Calculations on cubic Ta6SnPb (F4132) with HSE (remark: doubtful: it includes the strain energy of another functional's geometry) yield a ΔHf of 0.01 eV atom⁻¹.
Calculations on hexagonal C40 TiSi2 with PET-MAD-S 1.6 (machine-learned potential) yield a ΔHf of -0.51 eV atom⁻¹. Experiment gives TiSi2 (orthorhombic, Fddd) a formation enthalpy of -42.9 kcal/mol.